First-principles data

HSE06 on r²SCAN geometries gives an O atom (bonded to 2 In, 1 Ga and 1 Zn; 3.26 Å from the defect) at an O vacancy (charge 0; the missing O was bonded to 1 In, 1 Ga and 2 Zn; nearest metals In at 1.5 Å, Ga at 1.8 Å, Zn at 2.2 Å, Zn at 2.7 Å and Ga at 3.5 Å) in amorphous InGaZnO4 (cooled at 3 K/ps) (remark: such values missed their lab check; a learned potential made the glass; includes a lasting rearrangement of the glass) a ¹⁷O quadrupole coupling C_Q (eQV_zz/h) of 1.46 MHz.